We ran PBE on a (101̄0) slab of wurtzite CdTe (3.9 Å thick film) and found that its CBM depth below vacuum is 3.4 eV. When CdTe (cubic, F-43m) is measured, the electron affinity is 4.28 eV.

When a (101̄0) slab of hexagonal SZn (10.0 Å thick film) is calculated with PBEsol, the CBM depth below vacuum is 3.9 eV. Measurements on SZn (zincblende, F-43m) find an electron affinity of 3.9 eV.

When a (112̄0) slab of magnesium zinc oxide (MgZnO₂) (P3m1) (4.9 Å thick film) is calculated with PBE, the CBM depth below vacuum is 3.5 eV.

When a sheet of BiSbSeTe2 (R3m) (2 layers) is calculated with HSE06 (remark: doubtful), the CBM depth below vacuum is 5.1 eV.

We ran HSE06@PBE on the (100) surface of KAuS (Cmcm) (9.4 Å film) and found that its CBM depth below vacuum is 2.0 eV.

We ran PBE on a (110) slab of B1 SSr (4.2 Å thick film) and found that its CBM depth below vacuum is 2.0 eV.

We ran PBE on a (001) slab of rutile-type O₂Zr (8.2 Å thick film) and found that its CBM depth below vacuum is 2.2 eV. Experiment gives O2Zr (phase not stated) an electron affinity of 2.5 eV.

We ran PBEsol on a (112̄0) slab of Ge₂STe (R3m) (6.0 Å thick film) and found that its CBM depth below vacuum is 4.2 eV.

We ran PBE0@PBE on a free-standing 2D crystal of CdSbSe₃ (C2/m) (number of layers: 2) (remark: doubtful: the cells may differ in a second way, such as a distortion that only some of them made, so their differences needn't come from the stated change) and found that its CBM depth below vacuum is 5.2 eV.

When the (11-20) surface of In3Al2P5 (R3m) (6.1 Å film) is calculated with PBE, the CBM depth below vacuum is 4.7 eV.

We ran LDA on a (0001) slab of low quartz (O₂Si) (5.4 Å thick film) and found that its CBM depth below vacuum is 5.1 eV. As measured, O2Si (phase not stated) has an electron affinity of 0.9 eV.

We ran r²SCAN on the (11-20) surface of ScGaZnO4 (R3m) (6.5 Å film) and found that its CBM depth below vacuum is 3.1 eV.